Calculated properties

Task: estimate the r2SCAN meta-GGA result for Sc3Ni2PdGa3 (P-62m).
Answer: shear modulus of elasticity 47.7 GPa, modulus of elasticity 126 GPa, Poisson's ratio σ 0.32, mass density 6.54 g cm⁻³, bulk modulus 119 GPa and A^U 0.87

Task: estimate the r2SCAN meta-GGA result for Sr2MgAu2 (Immm).
Answer: electric field gradient Vzz at Sr -1.32 ×10²¹ V/m², (Vxx − Vyy)/Vzz at the Sr site 0.35, Sr NQCC (absolute value) 9.72 MHz, maximum strontium nuclear quadrupole resonance (NQR) frequency 1.60 MHz, electric field gradient Vzz at Mg 1.87 ×10²¹ V/m² and (Vxx − Vyy)/Vzz at the Mg site 0.21

Task: estimate the r²SCAN+U result for Ni2FeO4 (Fd-3m).
Answer: R(450 nm) 17 %, R(550 nm) 22 %, R(633 nm) 15 % and R(650 nm) 17 %

Q: What does r²SCAN+rVV10 give for C6H18O8P2Zn (C2/c)?
A: The electric field gradient Vzz at Zn is -1.66 ×10²¹ V/m², the (Vxx − Vyy)/Vzz at the Zn site is 0.18, the Zn NQCC (absolute value) is 4.89 MHz, the maximum zinc nuclear quadrupole resonance (NQR) frequency is 1.46 MHz, the electric field gradient Vzz at P is -4.07 ×10²¹ V/m² and the (Vxx − Vyy)/Vzz at the P site is 0.80.

Task: estimate the HSE06 hybrid DFT result for HI3O8 (P21/c).
Answer: calculated smallest valence-to-conduction band separation at the same k-point 3.76 eV, calculated Eg (with SOC) 3.66 eV and calculated lowest direct energy gap with spin–orbit effects 3.70 eV

Q: What does HSE06 hybrid DFT give for Na4LiFeF8 (Cmmm)?
A: The calculated bandgap energy is 5.11 eV.

Q: What does r²SCAN+rVV10 give for C11H16NO5P (P21)?
A: The calculated bandgap energy is 4.39 eV.

Task: estimate the r2SCAN meta-GGA result for Sc4Ni3Ir (Pmmm).
Answer: volume-normalised absorption cross-section of a small spherical particle in water over 400–700 nm 20 μm²/μm³ and volume-normalised absorption cross-section of a small spherical particle in water over 700–1350 nm 7.7 μm²/μm³

Q: What does r2SCAN meta-GGA give for LaPd2PtSi (I4mm)?
A: The Fermi-level DOS projected onto La 5d orbitals (per eV per La atom) is 0.61, the Fermi-level DOS projected onto La 4f orbitals (per eV per La atom) is 0.090, the Fermi-level DOS projected onto Pd 4d orbitals (per eV per Pd atom) is 0.28, the Fermi-level DOS projected onto Pt 5d orbitals (per eV per Pt atom) is 0.24 and the Fermi-level DOS projected onto Si 3p orbitals (per eV per Si atom) is 0.55.

Q: What does r²SCAN shifted to the HSE06 gap + spin-orbit coupling give for BiSbI6 (C2)?
A: The refractive index at 589 nm approximately along c* is 3.32, the index of refraction at 589 nm along a principal axis tilted 5° from a is 3.75 and the refractive index along the b axis at 589 nm is 3.75.

Q: What does r2SCAN meta-GGA give for BiCuS (P1)?
A: The ratio of bulk modulus to shear modulus is 3.05, the compressional wave velocity is 2.75 km/s, the speed of sound (transverse waves) is 1.31 km/s, the Debye sound velocity vD is 1.48 km/s, the Debye temperature θD is 152 K and the lower limit of lattice thermal conductivity is 0.36 W m⁻¹ K⁻¹.

Q: What does r2SCAN meta-GGA give for B2 HfPt?
A: The unscreened Drude ħω_p is 6.95 eV, the lowest plasmon energy is 2.81 eV, the above-plasmon transparency window width is 0.00 eV, the quasi-static Q_LSPR (−ε1/ε2) at 633 nm is 1.2, the percentage of solar radiation absorbed by an opaque slab is 31 % and the VLT (10 nm film) is 46 %.

Task: estimate the r2SCAN meta-GGA result for Ni2In-type YbH2.
Answer: Re(ε) at 633 nm 5.0 and absorptive part ε2 of the complex permittivity for 633 nm light 9.1

Task: estimate the r²SCAN + spin-orbit coupling result for RaGaSiH (P3m1).
Answer: SOC-induced valence-band spin splitting 370 meV and spin-splitting energy ΔE (CB) 9 meV

Task: estimate the r²SCAN+rVV10 result for C17H17N3O4 (P1).
Answer: electron effective mass 6.10 m₀

Q: What does r2SCAN meta-GGA give for CaIn2Ge (P4/mmm)?
A: The unscreened Drude ħω_p is 7.90 eV, the minimum unscreened plasma energy over polarizations is 7.56 eV, the lowest plasmon energy is 12.09 eV, the quasi-static Q_LSPR (−ε1/ε2) at 633 nm is 1.2, the percentage of solar radiation absorbed by an opaque slab is 21 % and the VLT (10 nm film) is 22 %.

Q: What does r2SCAN meta-GGA give for LaNi3Pt2 (P6/mmm)?
A: The Re(ε) at 633 nm is -6.4 and the absorptive part ε2 of the complex permittivity for 633 nm light is 24.

Q: What does r2SCAN meta-GGA give for CuZnGa (F-43m)?
A: The Ga 4p orbital occupancy per atom is 2.8 and the Ga 4p-band center vs. EF (occupied states) is -3.12 eV.

Task: estimate the r2SCAN meta-GGA result for PtCu2Au5 (Pbam).
Answer: ε2^inter(0.5 eV) 79, ε2^inter(0.75 eV) 44, ε2^inter(1 eV) 37, ε2^inter(1.25 eV) 20, ε2^inter(1.5 eV) 17 and ε2^inter(2 eV) 13

Task: estimate the r²SCAN+U result for In3UI7 (P1).
Answer: I 5p orbital occupancy per atom 5.2 and I 5p-band center vs. VBM (occupied states) -1.98 eV

Task: estimate the r2SCAN meta-GGA result for Mg5Au2 (Ibam).
Answer: ε2^inter(0.5 eV) 65, ε2^inter(0.75 eV) 37, ε2^inter(1 eV) 24, ε2^inter(1.25 eV) 21, ε2^inter(1.5 eV) 19 and ε2^inter(2 eV) 18

Task: estimate the HSE06 hybrid DFT result for TiNbO4(OH) (Pnma).
Answer: calculated smallest valence-to-conduction band separation at the same k-point 4.82 eV and calculated Eg (with SOC) 4.64 eV

Task: estimate the r2SCAN meta-GGA result for Ba3Ge4Si2 (C2/m).
Answer: C46 -0.8 GPa

Task: estimate the r2SCAN meta-GGA result for Ti4SiAsN2 (P-6m2).
Answer: plasma frequency 4.03 eV, RMS Fermi velocity 4.31 ×10⁵ m/s, product of electrical resistivity ρ and carrier mean free path λ 14.5 ×10⁻¹⁶ Ω m², minimum plasma frequency 2.97 eV, highest plasma frequency ωp in any direction 4.46 eV and figure of merit ρλ along the optimal transport axis 11.9 ×10⁻¹⁶ Ω m²